A Ga atom (bonded to 4 O; to 5 O without the defect; 2.77 Å from the defect) at interstitial H (charge -1; as H on metal; nearest metals In at 1.8 Å, In at 2.0 Å, Ga at 2.8 Å, Ga at 2.8 Å and In at 3.2 Å) in non-crystalline In-Ga oxide of metal composition In:Ga = 1:5 was studied in DFT (r2SCAN) (remark: such values missed their lab check; a learned potential made the glass; usually not the lowest form at this charge; includes a lasting rearrangement of the glass), where its quadrupole coupling C_Q of ⁷¹Ga equals -20.6 MHz and its field-gradient asymmetry η equals 0.06.
Within DFT (r2SCAN), a Ga atom (bonded to 4 O; 2.71 Å from the defect) at an O vacancy (charge +2; the missing O was bonded to 3 Ga; nearest metals Ga at 2.0 Å, Ga at 2.1 Å, Ga at 2.7 Å, Ga at 2.7 Å and Zn at 3.2 Å) in amorphous Ga-Zn oxide (Ga:Zn = 5:1) (remark: such values missed their lab check; a learned potential made the glass) is found to have a quadrupole coupling C_Q of ⁷¹Ga of -27.0 MHz and a field-gradient asymmetry η of 0.23.
A Ga atom (bonded to 4 O at 1.83 to 1.88 Å) (the higher in coupling of 2 such) in non-crystalline In-Ga oxide of metal composition In:Ga = 1:2 (melt-quench model no. 5, without defects) was studied in DFT (r2SCAN) (remark: such values missed their lab check; a learned potential made the glass), where its quadrupole coupling C_Q of ⁷¹Ga equals 11.1 MHz and its field-gradient asymmetry η equals 0.36.
Within LAK on r2SCAN geometries, a Ga atom (with a share of the trapped electrons; neighbours O at 1.87, 1.87 and 1.88 Å; nearest metal In at 2.66 Å; 1.64 Å from the defect) at an O vacancy (charge 0; the missing O was bonded to 2 In and 2 Ga; nearest metals Ga at 1.6 Å, In at 1.8 Å, In at 2.5 Å, Ga at 2.8 Å and Zn at 2.9 Å) in amorphous indium gallium zinc oxide with an atomic ratio of In:Ga:Zn = 2:3:1 (remark: such values missed their lab check; a learned potential made the glass; the sign means little, as η is near 1) is found to have a quadrupole coupling C_Q of ⁷¹Ga of -17.9 MHz and a field-gradient asymmetry η of 0.86.
Within DFT (r2SCAN), a Ga atom (bonded to 5 O at 1.84 to 2.10 Å) in amorphous Ga-Zn oxide (Ga:Zn = 2:1) (defect-free, quenched sample 8) (remark: such values missed their lab check; a learned potential made the glass) is found to have a quadrupole coupling C_Q of ⁷¹Ga of -18.4 MHz and a field-gradient asymmetry η of 0.24.
A Ga atom (bonded to 4 O; 3.95 Å from the defect) at an O vacancy (charge +2; the missing O was bonded to 4 Ga; nearest metals Ga at 2.1 Å, Ga at 2.2 Å, Ga at 2.3 Å, Ga at 2.5 Å and Ga at 3.4 Å) in Ga2O3 in the amorphous state was studied in LAK on r2SCAN geometries (remark: such values missed their lab check; a learned potential made the glass), where its quadrupole coupling C_Q of ⁷¹Ga equals 8.7 MHz.
A Ga atom (bonded to 4 O; 3.97 Å from the defect) at an O vacancy (charge 0; the missing O was bonded to 1 Ga and 2 Zn; nearest metals Ga at 1.4 Å, Zn at 1.5 Å, Zn at 1.8 Å, Ga at 3.3 Å and Ga at 3.4 Å) in amorphous Ga-Zn oxide (Ga:Zn = 1:1) was studied in DFT (r2SCAN) (remark: such values missed their lab check; a learned potential made the glass; the sign means little, as η is near 1), where its quadrupole coupling C_Q of ⁷¹Ga equals 13.1 MHz and its field-gradient asymmetry η equals 0.94.
Within DFT (r2SCAN), a Ga atom (bonded to 4 O; 3.47 Å from the defect) at an O vacancy (charge +2; the missing O was bonded to 3 Ga; nearest metals Ga at 2.4 Å, Ga at 2.7 Å, Ga at 2.9 Å, Ga at 3.3 Å and Ga at 3.5 Å) in amorphous indium gallium zinc oxide with an atomic ratio of In:Ga:Zn = 1:4:1 (remark: such values missed their lab check; a learned potential made the glass) is found to have a quadrupole coupling C_Q of ⁷¹Ga of 13.1 MHz and a field-gradient asymmetry η of 0.87.